Computed values

crystal  case  theory  remark  thermochemical onset at 0 K [eV]
gas-phase dissociative electron attachment e⁻ + F2 → F⁻ + F  parent molecule: fluorine  CCSD(T)//ωB97X-D3(BJ)  not checked against measurements  -1.82
gas-phase dissociative electron attachment e⁻ + Ga(CH2Ph)Cl2 → GaCl2 + CH2Ph⁻  -  PBE0-D3(BJ)//ωB97X-D3(BJ)  not checked against measurements  1.74
gas-phase dissociative electron attachment e⁻ + TiF4(NMe3) → TiF4⁻ + NMe3  -  r2SCAN-D4//ωB97X-D3(BJ)  not checked against measurements  -0.19
dissociative (e,2e) reaction of gas-phase OsO leading to O⁺ and atomic Os  -  B2GP-PLYP-D3(BJ)//ωB97X-D3(BJ)  not checked against measurements; a ground state's spin is unsure; lacks the spin-orbit correction  18.77
gas-phase dissociative ionization e⁻ + Nb(vinyl)Cl4 → NbCl4⁺ + C2H3 + 2 e⁻  -  PBE0-D3(BJ)//ωB97X-D3(BJ)  not checked against measurements  9.74
gas-phase reaction e + SrI → Sr⁺ + I + 2e  -  ωB97M-V//ωB97X-D3(BJ)  not checked against measurements; the neutral has a lower form  8.46
gas-phase dissociative electron attachment e⁻ + MoO2(OMe) → MoO(OMe)⁻ + O  -  ωB97M-V//ωB97X-D3(BJ)  not checked against measurements  5.12
the gas-phase dissociative electron attachment e⁻ + AuCl → Au + Cl⁻  -  r2SCAN-D4//ωB97X-D3(BJ)  not checked against measurements  -0.52